{"formula": "clean α-Al2O3(0001) surface", "case": "one impact of a neutral 25 eV Ar atom, incident along the normal, on a line that passes 0.74 Å from O 0.1 Å below the top and 1.36 Å from Al at the top, slab at 0 K", "xc": "r2SCAN molecular dynamics", "remark": "the total energy wasn't well conserved; one trajectory, not a mean", "final KE of the retained atoms (t = 216 fs) [eV]": 7.42, "potential energy change at the end of the simulation (216 fs) [eV]": 8.36, "energy transferred to the surrounding solid, modelled by damping, over the full 216 fs trajectory [eV]": 6.95}
{"formula": "the reaction Zr(MeCp)2* → Zr(MeCp)* + (MeCp)* on Al-terminated D023-ZrAl3(110)", "xc": "harmonic transition-state theory on r2SCAN+rVV10//rev-vdW-DF2", "remark": "the same calculation in rev-vdW-DF2 missed its lab check on barriers", "log10 kf(200 °C) in s⁻¹": 4.3, "log10 kf(300 °C) in s⁻¹": 5.8, "log10 kf(400 °C) in s⁻¹": 6.9, "log10 of the reverse rate coefficient in s⁻¹ per surface site at 300 °C, for unit coverages of the reacting species": 1.6}
{"formula": "In-Ga-Zn oxide (amorphous, 1:4:1 metal atomic ratio)", "case": "O atom (bonded to 3 Ga; 3.98 Å from the defect) at an O vacancy (charge +2; the missing O was bonded to 2 Ga and 1 Zn; nearest metals Ga at 2.1 Å, Ga at 2.4 Å, Ga at 2.8 Å, Ga at 3.0 Å and Zn at 3.2 Å)", "xc": "r2SCAN meta-GGA", "remark": "such values missed their lab check; a learned potential made the glass", "¹⁷O quadrupolar coupling constant C_Q [MHz]": 5.43, "electric field gradient asymmetry parameter": 0.66}
{"formula": "clean (001)-oriented C54 TiSi2 surface", "case": "C atom (bonded to H, 2 C and Ru; one of 3 alike) of intact adsorbed RuCp2, coverage 0.64 × 10¹⁴ cm⁻²", "xc": "r2SCAN on r2SCAN+rVV10 geometries", "remark": "the thin slab distorts; the surface is metastable, as it has a lower form; partly dissociated, with a bond stretched by over 18%; a bond of the surface opens", "C Bader charge (ground state) [e]": -0.16, "Bader charge on C in the core-hole state, including the charge of the hole [e]": -1.26, "number of electrons gained by the adsorbate on core-hole formation from Bader analysis, which overestimates the charge transfer": 0.68, "difference between the highest and lowest initial-state C 1s shifts of like atoms [eV]": 0.34}
{"formula": "4H-SiC", "sg": "P63mc", "case": "S on C's site next to interstitial F, 4H polytype, charge 0, spin 1/2, on the hexagonal site of C, about Cs symmetry, nucleus: S with 4 Si at 2.16 to 2.25 Å and 1 F at 2.26 Å, part of the defect, 2.16 Å from the atom with the most spin", "xc": "HSE06 hybrid DFT", "remark": "probably depends on the cell's size", "quadrupole coupling constant (QCC) eQV_zz/h for sulfur-33 [MHz]": 5.50, "asymmetry parameter η": 0.11, "Voronoi spin population of the atom [electrons]": 0.023, "integrated s spin density inside the atomic PAW sphere [electrons]": 0.009, "spin-up minus spin-down p occupation in the atom's PAW sphere [electrons]": 0.006, "atomic d spin population ρd (PAW sphere) [electrons]": 0.002}
{"formula": "reaction Ru(EtCp)2* → Ru(cyclo[C(CHCH3)CHCHCHCH])(EtCp)* + H* on Al-terminated RuAl(100) precovered with 4.3 C2H5 per nm²", "case": "in-plane cell area 1.61 nm²", "xc": "harmonic transition-state theory on RPBE//rev-vdW-DF2", "remark": "may be too fast, as any rise to the separated fragments isn't counted", "common logarithm of the reaction probability per surface collision from the gas phase at 300 °C, layer blocking not included": -38.1}
{"formula": "Ru", "sg": "P63/mmc", "case": "adsorbed atomic Br on the (0001) surface, unreconstructed, with the B step (close-packed, with a triangular microfacet), on the vicinal (01-19) surface with terraces 10.5 Å wide on average, between A and B steps in turn, one Br per 8.1 Å of step", "xc": "RPBE on rescaled PBEsol geometries", "remark": "the same calculation in r2SCAN+rVV10 missed its lab check", "energetic preference for the best step site over the best terrace site (positive for accumulation at steps) [eV]": 0.23, "shift in step-edge energy per unit length for terrace-to-step transfer of bromine [meV/Å]": -28, "log₁₀ of the step/terrace Boltzmann population ratio per site at 25 °C (lowest-energy site of each, dilute limit)": 3.8, "log₁₀ of the step/terrace Boltzmann population ratio per site at 200 °C (lowest-energy site of each, dilute limit)": 2.4, "log₁₀ of the step/terrace Boltzmann population ratio per site at 400 °C (lowest-energy site of each, dilute limit)": 1.7}
{"formula": "In-Ga-Zn oxide (amorphous, 2:1:1 metal atomic ratio)", "case": "In atom (bonded to 5 O; to 6 O without the defect; 2.60 Å from the defect) at an O vacancy with one H 3.4 Å away (charge -1; as H on metal; the missing O was bonded to 3 In and 1 Zn; the metals nearest to the vacant site are Ga at 1.6 Å, In at 1.7 Å, In at 2.4 Å, Zn at 3.0 Å and In at 3.6 Å)", "xc": "r2SCAN meta-GGA", "remark": "such values missed their lab check, which had only other elements; a learned potential made the glass; metals trap two of the electrons, and in HSE06 such forms are almost never as stable as charge +1; the sign means little, as η is near 1", "¹¹⁵In C_Q [MHz]": -188, "electric field gradient asymmetry parameter": 0.97}
{"formula": "4H-SiC (P63mc) with S on 1.56% of the Si sites (7.6×10²⁰ cm⁻³)", "case": "periodic array of neutral dopants, site beside 4 C (hexagonal), at the undoped r2SCAN lattice, site symmetry m, no spin-orbit coupling", "xc": "LAK on r2SCAN geometries", "remark": "not checked against measurements; another form is close in energy, and other methods may prefer it", "energy of the lowest VBM-derived level in the doped crystal relative to the undoped VBM [eV]": -0.333, "spectral weight w of the lowest-lying state split from the VB edge [%]": 10, "doping-induced shift of the second-lowest VBM-derived level [eV]": -0.017, "spectral weight of the second-lowest sublevel of the split valence band edge [%]": 48, "third-lowest valence band edge sublevel shift on doping [eV]": 0.137, "spectral weight of the third-lowest split valence-band-edge level [%]": 34}
{"formula": "InGaZnO4", "case": "O recoil, layered, Ga/Zn ordering, b < a < c, PKA with 2 Ga and 2 Zn nearest neighbours, 182 atoms, 0 K, fired about 3° off the backward direction of one bond, 62° from the closest bond, 102° from [001], track passing 1.0 Å from the O atom 4.2 Å ahead", "xc": "r2SCAN molecular dynamics", "peak kinetic energy of the most energetic secondary recoil for a primary recoil of 11.9 eV [eV]": 0.7, "peak kinetic energy of the most energetic secondary recoil for a primary recoil of 14.3 eV [eV]": 1.6, "peak kinetic energy of the most energetic secondary recoil for a primary recoil of 17.2 eV [eV]": 3.2}
{"formula": "interstitial chlorine just below the Si/Ti-terminated (0001) surface of Ti5Si3", "case": "Cl in its lowest-energy position at 2.15–4.3 Å depth, 2.1 atoms nm⁻²", "xc": "RPBE on rescaled rev-vdW-DF2 geometries", "remark": "the same calculation in rev-vdW-DF2 missed its lab check on pure metals", "energy of absorption per Cl atom from HCl gas, releasing ½ H2 gas (negative for exothermic uptake) [eV]": -0.01, "energy referenced to chlorine adsorbed on the surface [eV]": 2.26}
{"formula": "interstitial H near the interfaces of the Si(001)/SiO2/ZrO2 stack", "case": "0.7 Å into the amorphous SiO2 from interface 1, the upper (001) face of Si against SiO2, bonded to 2 Si at charge +1, bonded to 1 Zr at charge -1", "xc": "TASK", "remark": "one site in one model; its rebonding leaves an atom further out short of a bond; its depth differs with its charge; the same calculation in HSE06 missed its lab check", "defect effective U parameter centered on charge state 0 [eV]": -2.16}
{"formula": "amorphous gallium-zinc oxide (1:2 Ga:Zn)", "case": "9 O atoms (those within 4 Å of the defect) at interstitial H (charge -1; as H on metal; nearest metals Ga at 1.6 Å, Zn at 1.7 Å, Zn at 2.8 Å, Ga at 3.1 Å and Zn at 3.4 Å)", "xc": "r2SCAN meta-GGA", "remark": "not checked against measurements; a learned potential made the glass; usually not the lowest form at this charge; includes a lasting rearrangement of the glass; without the cell's charged background, about 0.2 eV higher per unit of positive charge", "initial-state ⟨EB(defect) − EB(no defect)⟩ for the O 1s level of the same atoms [eV]": -0.20}
{"formula": "In on Hf's site near the interface of amorphous HfO2 on amorphous InGaZnO4", "case": "5.7 Å into the amorphous HfO2 from interface 1, at a site bonded to 7 O", "xc": "HSE06 hybrid DFT", "remark": "one site in one model", "spin-only total magnetic moment of the supercell, charge state +1 [μB]": 0.00, "nearest-neighbor distance of the In atom, to O, charge state +1 [Å]": 2.030, "IAO atomic charge of In for the defect in charge state +1 [e]": 1.15}
{"formula": "reaction of MoF6 with CH3CH2OH to form Mo(CH3CH2O)F5 and HF in the gas phase", "xc": "r2SCAN-D4//ωB97X-D3(BJ)", "remark": "the same calculation in ωB97M-V missed its lab check on activation energies", "enthalpy barrier at 298 K with respect to the free reactants on the singlet potential energy surface [kJ/mol]": 24.8}
{"formula": "In-Ga-Zn oxide (amorphous, 1:3:6 metal atomic ratio)", "case": "O atom (bonded to 1 In, 1 Ga and 1 Zn; 2.91 Å from the defect) at interstitial H (charge -1; as H on metal; nearest metals Ga at 1.6 Å, Ga at 2.0 Å, Ga at 2.9 Å, In at 3.0 Å and Zn at 3.3 Å)", "xc": "r2SCAN meta-GGA", "remark": "such values missed their lab check; a learned potential made the glass; usually not the lowest form at this charge", "¹⁷O quadrupolar coupling constant C_Q [MHz]": 4.76, "electric field gradient asymmetry parameter": 0.07}